Na3PbCe2S6 in C2/m by r2SCAN → saturation magnetization 0.040 T, spin polarization at the Fermi level 100 %
orthorhombic EuRhH5 in P212121, no. 19 by r2SCAN → saturation magnetization 1.19 T, spin polarization at the Fermi level 99 %
cubic Ni2CoAl in F-43m, no. 216 by r2SCAN → saturation magnetization 0.64 T, spin polarization at the Fermi level -59 %
monoclinic NaTlUSe3 in P21/m, no. 11 by r2SCAN+rVV10 → saturation magnetization 0.14 T, spin polarization at the Fermi level 100 %
trigonal MgCrPuO6 in P-31c, no. 163 by r2SCAN+U → saturation magnetization 0.47 T
triclinic Cr3V(PO4)6 in P1, no. 1 by r2SCAN+U → saturation magnetization 0.14 T
tetragonal Ti2NbPtN in P4/mmm, no. 123 by r2SCAN → saturation magnetization 0.15 T, spin polarization at the Fermi level 29 %
HfFe6Ga6 in Immm by r2SCAN → saturation magnetization 0.90 T, spin polarization at the Fermi level 42 %